First-principles data

compound  space group  theory  remark  result
PbGe4O9  C2  r²SCAN  signs depend on the cell's orientation  linear electro-optic coefficient r22 -4.36 pm/V; linear electro-optic coefficient r61 -3.55 pm/V; linear electro-optic coefficient r12 -2.93 pm/V; linear electro-optic coefficient r63 -1.54 pm/V; linear electro-optic coefficient r52 -1.53 pm/V; linear electro-optic coefficient r41 -1.16 pm/V
B33 HfPt  -  r²SCAN  -  a-axis resistivity at 300 K 13 μΩ cm; ρ_b(300 K) 27 μΩ cm; c-axis resistivity at 300 K 22 μΩ cm